Calculated properties

1. AuAlSe₂ [#166]: HSE06 theoretical bandgap 1.95 eV
2. Mn₆AlGa [#115], with the lattice vectors of V₆AlGa: r2SCAN total magnetic moment per atom 2.54 μB per atom
3. BaCuPS₄ [#82]: HSE06 electron band mass 1.67 m₀
4. Co₂AuSn [#123]: MACE-MPA-0 (machine-learned potential) bulk modulus B_0 131 GPa